Computed values

- trigonal Ta2N in P-31m, Li_Ta, chemical potentials bounded by the elemental phases or spontaneous vacancy formation, competing compounds not considered: PBEsol on r2SCAN geometries (remark: not checked against measurements) Li impurity formation energy in the Ta-rich limit, referenced to bulk Li 1.04 eV, Li impurity formation energy in the N-rich limit, referenced to bulk Li -0.55 eV
- tetragonal Al3Ru2 in I4/mmm, F trapped at a vacancy of Al, lowest-energy Al site, F coordinated by 4 Al and 1 Ru, vacancy formation energy included, F from HF with H2 released, Al referenced to the pure element: PBEsol on rescaled r2SCAN geometries (remark: not checked against measurements) solution energy E_sol excluding zero-point energy 4.02 eV, impurity solution energy after r2SCAN zero-point correction 3.95 eV
- amorphous MgSiO3, one H2 molecule, at one cell's lowest site, centred 2.45 Å from the nearest atom of the undisturbed glass, closest contact H to Mg 2.43 Å: r2SCAN on r2SCAN+rVV10 geometries (remark: not checked against measurements; a learned potential made the glass) binding energy of the dissolved species in the host (free gas as zero, negative if bound) -0.02 eV
- an extra Zn atom in amorphous sp²-bonded BN, charge 0, mean over cells' lowest sites: DD-PBE0 on r2SCAN geometries (remark: not checked against measurements; the glass is a bond-switching model; the glass settled further in some cells) solution energy referenced to the isolated Zn atom -1.40 eV
- HfSiO4 (amorphous), one H2 molecule, most stable location in one simulation box, center-to-nearest-atom distance in undisturbed glass: 2.63 Å, shortest contact: H···O 2.26 Å: r2SCAN on r2SCAN+rVV10 geometries (remark: not checked against measurements; a learned potential made the glass) binding energy of the dissolved species in the host (free gas as zero, negative if bound) -0.06 eV
- an extra La atom in hydrogenated amorphous silicon nitride (SiN:H) with 20% H, charge +1, Fermi level at mid-gap, mean over cells' lowest sites: HSE06 on r2SCAN geometries (remark: not checked against measurements; the glass is a bond-switching model; the guest binds to a flaw of the glass in some cells) solution energy referenced to the isolated La atom -6.94 eV
- tetragonal Al3Ti in I4/mmm, Zn_Al, energetically preferred inequivalent site, rich-limit μ set by the bulk elements or by vacancies forming spontaneously, secondary compounds excluded: PBEsol on r2SCAN geometries (remark: not checked against measurements) Zn impurity formation energy in the Ti-rich limit, referenced to bulk Zn -0.07 eV, Zn impurity formation energy in the Al-rich limit, referenced to bulk Zn 0.47 eV
- orthorhombic NiSi in Pnma, Ag_Ni: r²SCAN (remark: not checked against measurements) defect formation energy of dissolved Ag, chemical potentials fixed by bulk Ag and bulk Ni 2.62 eV
- hydrogenated amorphous SiC with 42 atomic percent hydrogen (simulated as Si40C44H60), one NO molecule, most stable location in one simulation box, center-to-nearest-atom distance in undisturbed glass: 2.46 Å, shortest contact: O···H 2.46 Å: PBE0-D3(BJ) on r2SCAN+rVV10 geometries (remark: not checked against measurements; the glass is a bond-switching model; the search can miss sites where the gas takes an electron or reacts) binding energy of the dissolved species in the host (free gas as zero, negative if bound) -0.22 eV
- cubic TaC in Fm-3m, O_i, energetically preferred site, O with 1 neighboring C, referenced to O2 gas: RPBE on rescaled r2SCAN geometries (remark: not checked against measurements) solution energy E_sol excluding zero-point energy 2.50 eV, impurity solution energy after r2SCAN zero-point correction 2.57 eV
- cubic ScAl3 in Pm-3m, Cl_i, ground-state site, Cl source: HCl, by-product: H2: r2SCAN+rVV10 on rescaled r2SCAN geometries (remark: not checked against measurements) solution energy E_sol excluding zero-point energy 4.18 eV, impurity solution energy after r2SCAN zero-point correction 4.17 eV
- cubic Mo in Im-3m, O_i, energetically preferred site, O with 6 neighboring Mo, referenced to O2 gas: r2SCAN+rVV10 on rescaled r2SCAN geometries (remark: the same calculation in r2SCAN missed its lab check on heats of solution) solution energy E_sol excluding zero-point energy -0.30 eV, impurity solution energy after r2SCAN zero-point correction -0.29 eV